{"formula": "MgNi2O4", "sg": "Cm", "xc": "r2SCAN+U", "nearest-neighbour bond length d(Ni–O) [Å]": 1.87, "nearest-neighbour bond length d(Mg–O) [Å]": 1.93}
{"formula": "BaRhPdSb₂ (barium rhodium palladium antimonide)", "sg": "P4/nmm", "xc": "r²SCAN", "C_abs/V of a small sphere in water (400–700 nm) [μm²/μm³]": 25, "C_abs/V of a small sphere in water (700–1350 nm) [μm²/μm³]": 7.4}
{"formula": "La₃SnSi (lanthanum tin silicide)", "sg": "Cmmm", "xc": "r²SCAN", "d(log moment)/d(log volume)": 1.48, "modulus of hydrostatic compression [GPa]": 53.0}
{"formula": "FePt₅Sb (iron platinum antimonide)", "sg": "P4/mmm", "xc": "r²SCAN", "magnetization M [μB/atom]": 0.00}
{"formula": "La-Ru-Pt compound La₄Ru₂Pt", "sg": "Cc", "xc": "r²SCAN", "occupation n_5d per La atom": 2.1, "mean energy of the filled lanthanum 5d states measured from the Fermi level [eV]": -2.13, "occupation n_4f per La atom": 0.2, "mean energy of the filled lanthanum 4f states measured from the Fermi level [eV]": -1.72, "occupation n_4d per Ru atom": 7.4, "mean energy of the filled ruthenium 4d states measured from the Fermi level [eV]": -1.81}
{"formula": "Sc-Hf-In compound Sc₅HfIn₄", "sg": "P4/mmm", "xc": "r²SCAN", "magnetization M [μB/atom]": 0.00}
{"formula": "C₁₂H₂₄Br₈Fe₂N₂₄Zn", "sg": "P-3", "xc": "r2SCAN+rVV10", "mean atoms-in-molecules (AIM) charge on Zn [e]": 1.35, "mean atoms-in-molecules (AIM) charge on Fe [e]": 1.36, "mean atoms-in-molecules (AIM) charge on C [e]": 0.71, "mean atoms-in-molecules (AIM) charge on N [e]": -0.46, "mean atoms-in-molecules (AIM) charge on H [e]": 0.12, "mean atoms-in-molecules (AIM) charge on Br [e]": -0.54}
{"formula": "ZnIn₆Sb₂ (zinc indium antimonide)", "sg": "P-62m", "xc": "r2SCAN+rVV10", "occupation n_5s per Sb atom": 1.6, "mean energy of the filled antimony 5s states measured from the Fermi level [eV]": -9.07, "occupation n_5p per Sb atom": 3.3, "mean energy of the filled antimony 5p states measured from the Fermi level [eV]": -3.14}
{"formula": "PbTiO3", "sg": "P2/c", "xc": "r2SCAN shifted to the HSE06 gap", "refractive index (589 nm, 24° from c)": 2.07, "refractive index for 589 nm light polarised parallel to the b-axis": 2.10, "refractive index at 589 nm for light polarized at 40° to a": 2.23, "expt.": "PbTiO3 (tetragonal, P4mm): refractive index = 2.5715 (in the basal plane, 293 K)"}
{"formula": "Li4Mn3Sb(PO4)4", "sg": "P1", "xc": "r2SCAN+U shifted to the HSE06 gap", "static refractive index n(0)": 1.75, "high-frequency dielectric constant": 3.06, "refractive index n (λ = 589 nm)": 1.78, "Δn (long-wavelength limit)": 0.038, "double refraction for 589 nm light": 0.051, "direct absorption edge (α = 1 μm⁻¹) [eV]": 3.42}
{"formula": "Ca2ZnAsN", "sg": "P21/m", "xc": "r2SCAN shifted to the HSE06 gap", "static refractive index n(0)": 2.77, "high-frequency dielectric constant": 7.69, "refractive index n (λ = 589 nm)": 3.19, "Δn (long-wavelength limit)": 0.302, "double refraction for 589 nm light": 0.474, "direct absorption edge (α = 1 μm⁻¹) [eV]": 1.87}
{"formula": "Ca2InBiAs", "sg": "P21/m", "xc": "r2SCAN+rVV10", "shear modulus [GPa]": 27.1, "Young's modulus of elasticity [GPa]": 68.4, "Poisson ratio": 0.26, "density [g/cc]": 5.67, "modulus of hydrostatic compression [GPa]": 47.9, "universal anisotropy index (5G_V/GR + KV/KR − 6)": 0.19}